Si(100)-(2×1) surface made up of H–Si–Si–OH dimers with all OH groups on one side of the row, band of the umbrella of CH3 bonded to C (mixed with the wag of CH2 bonded to C and N; 3 modes per cell) at the reacting site after the step O-H* + Hf(NEtMe)4 → O-Hf(NEtMe)3* + HNEtMe, 1.2 nm² cell by PBEsol (remark: the product may have lower forms) => harmonic wavenumber (intensity-weighted mean) 1331 cm-1
alpha-cristobalite SiO2 (101) surface carrying 4.9 × 10¹⁴ single silanols/cm², band of the antisymmetric Si-O stretch of O bonded to two Si (one mode per cell) at the reacting site after the step O-H* + Si(nPr)Cl3 → O-Si(nPr)Cl2* + HCl, 1.6 nm² cell by rev-vdW-DF2 (remark: such values missed their lab check in r2SCAN+rVV10; the product may have lower forms) => harmonic wavenumber 1064 cm-1